First-principles data

| Compound | Symmetry | Functional | Remark | S_F, summed over both spins [Å⁻²] | Mean Fermi velocity v_F [×10⁵ m/s] | g(E_F), electronic density of states per atom at the Fermi level [states/(eV atom)] |
|---|---|---|---|---|---|---|
| orthorhombic Nb3B4 | Immm, no. 71 | LAK | not checked against measurements | 28.7 | 7.35 | 0.271 |
| Pd2In | Pnma | r²SCAN | not checked against measurements | 23.9 | 7.30 | 0.404 |